Simulation summary

r2SCAN gives amorphous alumina with a W3Pd metal gate (remark: a learned potential made the glass) a Φm,vac (separated metal slab) of 4.319 eV and an unrelaxed interfacial separation energy per unit area of 1.795 J/m2.